Compound	System	Theory	Remark	Result
AlN(10-10), with one OH on each top Al and one H on each top N	band of the O-H stretch of hydrogen-bonded OH bonded to Al (one mode per cell) at the reacting site after the step O-H* + SiMe3(NMe2) → O-SiMe3* + HNMe2, 0.9 nm² cell	r2SCAN+rVV10	the product may have lower forms	mean bond length ⟨r⟩ of the stretching bonds 0.968 angstrom; longitudinal Cartesian force constant between the bonded atoms 46.9 eV/Å²; hydrogen-bonding distance r(H···O) 2.10 angstrom
polar orthorhombic Hf0.5Zr0.5O2(111) thin film (space group Pca2_1) with iridium (111) top and bottom electrodes shorted together	6 cation planes thick, ordered alloy, fcc Ir strained to fit the film, abrupt single-domain model, polarization counted from cubic fluorite, with 1/2 O added for each outermost cation at its top interface, polarized toward the top interface, at the interface that the polarization points toward	r2SCAN+rVV10	not checked against measurements	out-of-plane separation Δz between the film's outermost cations and the electrode's terminating plane 3.04 angstrom; out-of-plane buckling of the electrode's atomic layer adjacent to the film 0.17 angstrom; Bader charge per unit area of the electrode half nearer the interface 2.45 e/nm²; mean QTAIM charge of the outermost O atoms in the film -1.19 e; max. height of film O above the film's terminating cation layer 1.50 angstrom